Crystal; Symmetry; Case; Functional; Remark; Result
zinc blende Si₀.₅Ge₀.₅; F-43m; interstitial H complexed with a P dopant on a Ge site, an ordered alloy, charge 0, C3v symmetry, local vibrational mode: the 2nd highest of 4, a bend or wag of H across its bond to Si, 2-fold degenerate; r²SCAN; -; mode kinetic energy fraction on the defect H 0.99
diamond cubic elemental silicon; -; interstitial Cl complexed with S at a substitutional site, charge +1, Cs symmetry, local vibrational mode: the only one, mainly a stretch of Si-Cl; r²SCAN; -; "mode kinetic energy fraction on the defect Cl 0.54; mode KE fraction on one Si (2.04 Å from defect Cl) 0.42; mode kinetic energy fraction on the defect S 0.02; angle between ⟨111⟩ and the displacement of the defect Cl atom 1 °"
wurtzite gallium mononitride; -; interstitial H complexed with a B dopant on a Ga site, charge +1, Cs symmetry, local vibrational mode: the 13th highest of 13, in a phonon gap; r²SCAN; -; "proportion of the vibrational mode's kinetic energy carried by an N neighbour 1.52 Å away from the B of the defect (greatest share of 3 such neighbours) 0.30; mode kinetic energy fraction on the defect B 0.19; fractional contribution to the mode's kinetic energy from the 2nd largest contributor of 3 nitrogen atoms 1.52 Å from the defect's boron 0.14; proportion of the vibrational mode's kinetic energy carried by an N neighbour 1.52 Å away from the B of the defect (3rd greatest share of 3 such neighbours) 0.14"
4H-SiC; P63mc; O on C's site next to O on C's site, 4H polytype, charge 0, C1 symmetry, local vibrational mode: the 2nd highest of 2, in a phonon gap; r²SCAN; -; "fraction of the mode's kinetic energy on a nearby C atom (larger contribution of 2 such atoms) 0.15; mode kinetic energy fraction on the defect O with the longer nearest-neighbor O–Si distance 0.14; fraction of the mode's kinetic energy on the defect O atom that is closer to its nearest Si 0.14; normalised kinetic energy distribution (KED) weight of the C atom contributing less to the mode out of 2 nearby 0.08; mode KE fraction on one Si (1.71 Å from defect O) 0.05; mode KE fraction on one Si (1.67 Å from defect O) 0.05"
bixbyite diindium trioxide; Ia-3; interstitial H, charge +1, C1 symmetry, local vibrational mode: the 2nd highest of 4, a bend or wag of H across its bond to O; r²SCAN; -; "mode kinetic energy fraction on the defect H 0.96; angle between ⟨100⟩ and the displacement of the defect H atom 26 °"
alpha-germanium; -; S at a substitutional site complexed with N at a substitutional site, at the measured lattice, charge +1, C3v symmetry, local vibrational mode: the only one, 2-fold degenerate; r²SCAN; -; "mode kinetic energy fraction on the defect N 0.92; largest single-atom fractional contribution to the mode kinetic energy among the 3 Ge neighbors 1.94 Å away from the N of the defect 0.03; 2nd largest fractional contribution to the mode kinetic energy among the 3 Ge neighbours 1.94 Å away from the N of the defect 0.03; kinetic energy fraction of the mode localised on the 3rd largest contributor of the 3 Ge neighbours at 1.94 Å from the defect N 0.03"
monoclinic hafnium(IV) oxide; P2₁/c; interstitial H complexed with a Si dopant on a Hf site, charge +1, C1 symmetry, local vibrational mode: the 4th highest of 6, mainly a stretch of O-Si; r²SCAN; -; "mode kinetic energy fraction on O at 1.64 Å from the defect's Si 0.54; mode kinetic energy fraction on the defect Si 0.18; mode kinetic energy fraction on O at 1.62 Å from the defect's Si 0.18; mode kinetic energy fraction on O at 1.69 Å from the defect's Si 0.04"
2H-moly disulfide; P6₃/mmc; interstitial H complexed with an O dopant on a S site, 2H polytype, at the measured lattice, charge +1, C3v symmetry, local vibrational mode: the 2nd highest of 3, a bend or wag of H across its bond to O, 2-fold degenerate; r²SCAN; -; "mode kinetic energy fraction on the defect H 0.86; mode kinetic energy fraction on the defect O 0.14"
zircon-type hafnium(IV) silicate; -; interstitial H complexed with interstitial H, charge 0, C2 symmetry, local vibrational mode: the highest of 2, mainly a stretch of H-H; r²SCAN; -; "fractional contribution of one of the defect's two hydrogen atoms to the kinetic energy of the mode 0.50; fraction of the mode's kinetic energy on the other of the two defect H atoms 0.50; angle of the mode eigenvector to the crystallographic c axis at the second of the defect's two hydrogen atoms 18 °"
low quartz (silicon(IV) oxide); -; Mg dopant on a Si site complexed with a B dopant on a Si site, charge -1, C1 symmetry, local vibrational mode: the highest of 4; r²SCAN; -; "mode kinetic energy fraction on the defect B 0.55; kinetic energy distribution (KED) fraction for the more strongly contributing of 2 O atoms located 1.36 Å from the defect B 0.26; proportion of the vibrational mode's kinetic energy carried by an O neighbour 1.36 Å away from the B of the defect (lesser share of 2 such neighbours) 0.09; angle between the c axis and the displacement of the defect B atom 51 °"
beta-gallium sesquioxide; C2/m; interstitial C, charge +4, Cs symmetry, local vibrational mode: the highest of 4 found about its light atoms, mainly a stretch of O-C; r²SCAN; further local modes may be missing; "mode kinetic energy fraction on the defect C 0.74; kinetic energy distribution (KED) fraction for the more strongly contributing of 2 O atoms located 1.29 Å from the defect C 0.18; proportion of the vibrational mode's kinetic energy carried by an O neighbour 1.29 Å away from the C of the defect (lesser share of 2 such neighbours) 0.05; mode kinetic energy fraction on O at 1.30 Å from the defect's C 0.03"
β-trisilicon tetranitride; -; Si interstitial, charge +3, Cs symmetry, local vibrational mode: the 2nd highest of 2 found about its light atoms, mostly of atoms other than the defect's Si, in a phonon gap; r²SCAN; "further local modes may be missing; may lie within the host's longitudinal optical band"; "fractional contribution to the mode kinetic energy from a N atom in the neighbourhood of the defect 0.28; kinetic energy distribution (KED) fraction for the more strongly contributing of 2 N atoms located 1.94 Å from the defect Si 0.18; proportion of the vibrational mode's kinetic energy carried by an N neighbour 1.94 Å away from the Si of the defect (lesser share of 2 such neighbours) 0.17; squared amplitude of the mode's normalized mass-weighted eigenvector on one Si atom 2.46 Å from the defect's Si 0.04"
sapphire (aluminum(III) oxide); -; interstitial H complexed with a C dopant on an Al site, charge 0, C3 symmetry, local vibrational mode: the 4th highest of 4, 2-fold degenerate; r²SCAN; -; "mode kinetic energy fraction on the defect C 0.60; kinetic energy distribution (KED) fraction for the more strongly contributing of 2 O atoms located 1.45 Å from the defect C 0.06; proportion of the vibrational mode's kinetic energy carried by an O neighbour 1.45 Å away from the C of the defect (lesser share of 2 such neighbours) 0.06; mode kinetic energy fraction on O at 1.44 Å from the defect's C 0.06"
monoclinic ZrO2; P21/c; C on O's site next to C on O's site, charge +4, at a 3-fold site of O, C1 symmetry, local vibrational mode: the 3rd highest of 3; r²SCAN; -; "mode kinetic energy fraction on O at 1.37 Å from the defect's C 0.28; mode kinetic energy fraction on O at 1.38 Å from the defect's C 0.27; fractional contribution of one of the defect's two carbon atoms to the kinetic energy of the mode 0.26; fraction of the mode's kinetic energy on the other of the two defect C atoms 0.17"
indium gallium zinc oxide; P2/m; O interstitial complexed with a Si dopant on a Ga site, Ga and Zn ordered in rows, charge -1, C1 symmetry, local vibrational mode: the 3rd highest of 4; r²SCAN; -; "mode kinetic energy fraction on O at 1.70 Å from the defect's Si 0.42; mode kinetic energy fraction on the defect Si 0.18; mode kinetic energy fraction on O at 1.66 Å from the defect's Si 0.11; mode kinetic energy fraction on the defect O 0.08; mode kinetic energy fraction on O at 1.72 Å from the defect's Si 0.07; fractional contribution to the mode kinetic energy from an O atom in the neighbourhood of the defect 0.05"
2H-tungsten(IV) sulfide; P6₃/mmc; interstitial H complexed with a C dopant on a S site, 2H polytype, at the measured lattice, charge -1, C3v symmetry, local vibrational mode: the 3rd highest of 4; r²SCAN; -; "mode kinetic energy fraction on the defect C 0.87; mode kinetic energy fraction on the defect H 0.08; angle between the c axis and the displacement of the defect C atom 0 °"